Computed values

Task: estimate the BEEF-vdW result for Hf3ZrIr4As4 in P-43m.
Answer: atomic volume 19.4 Å3/atom

Q: What does SCAN give for Li5PS in P4/mmm?
A: The atomic volume is 14.1 Å3/atom.